Calculated properties

compound  system  theory  remark  conduction-band offset from the electrode Fermi level (P away from the interface) [eV]  φ_Bn at the interface where P points from the film into the electrode [eV]  Schottky barrier for holes Φ_Bp (P away from the contact) [eV]  Φ_p (P pointing toward the interface) [eV]
a shorted capacitor of wurtzite Al0.67Sc0.33N (0001) between Hf-ended HfN(111) electrodes  8 cation planes thick, ordered alloy with zigzag chains of the rarer cation, rock-salt HfN strained to fit the film, abrupt single-domain model  PBEsol on r²SCAN+rVV10 geometries  the same calculation in HSE06 missed its lab check; a band edge is near the Fermi level in r2SCAN+rVV10, so carriers may spill into the film  0.51  0.11  2.18  2.59
a shorted capacitor of polar (Pca21) Hf0.5Zr0.5O2 (001) between W(110) electrodes  8 cation planes thick, ordered alloy, bcc W strained to fit the film, abrupt single-domain model, polarization counted from cubic fluorite, with 1/2 O added and 1/2 H added for each outermost cation at its top interface, polarized toward the top interface  HSE06 band edges on the r²SCAN+rVV10 line-up  this method missed its lab check  1.97  2.05  3.80  3.72
orthorhombic (Pca2_1) HfO2(001) ferroelectric capacitor with Au(111) electrodes at zero bias  8 cation planes thick, fcc Au strained to fit the film, abrupt single-domain model, polarization counted from cubic fluorite  PBEsol with a finer k-mesh on r²SCAN+rVV10 geometries  the same calculation in HSE06 missed its lab check; an electrode reconstructed  2.83  2.83  1.61  1.61
short-circuited CoSi2(001)/Hf0.5Zr0.5O2(001)/CoSi2(001) capacitor with a ferroelectric Pca2_1 film and Si-terminated electrodes  10 cation planes thick, ordered alloy, fluorite-type CoSi2 strained to fit the film, abrupt single-domain model, polarization counted from cubic fluorite  PBEsol on r²SCAN+rVV10 geometries  the same calculation in HSE06 missed its lab check; the electrode is strained by up to 5.1%  1.29  1.26  2.73  2.75
a shorted capacitor of polar (Pca21) Hf0.5Zr0.5O2 (001) between Mo(110) electrodes  8 cation planes thick, ordered alloy, bcc Mo strained to fit the film, abrupt single-domain model, polarization counted from cubic fluorite, with Ti in place of all the outermost cations at its top interface, polarized away from the top interface  PBEsol on r²SCAN+rVV10 geometries  the same calculation in HSE06 missed its lab check  1.09  1.27  2.96  2.77
slab of Pca2_1 ZrO2(111) in contact on both sides with the (111) surface of short-circuited iridium electrodes  6 cation planes thick, fcc Ir strained to fit the film, abrupt single-domain model, polarization counted from cubic fluorite  HSE06 band edges on the r²SCAN+rVV10 line-up  this method missed its lab check  2.30  2.50  3.22  3.02
tetragonal PbTiO3(001) film (space group P4mm) between two short-circuited RuO2-terminated SrRuO3(001) electrodes  13 cation planes thick, ending in PbO, cubic perovskite SrRuO3 strained to fit the film, abrupt single-domain model  spin-polarized r²SCAN+rVV10 on geometries relaxed without spin  the same calculation in HSE06 missed its lab check; a band edge is near the Fermi level in r2SCAN+rVV10, so carriers may spill into the film  1.16  0.18  0.80  1.77
a shorted capacitor of wurtzite Al0.75Sc0.25N (0001) between Zr(0001) electrodes  8 cation planes thick, ordered alloy with zigzag chains of the rarer cation, hcp Zr strained to fit the film, single domain  HSE06 band edges on the r²SCAN+rVV10 line-up  this method missed its lab check; an interface reacted  1.16  2.11  3.97  3.03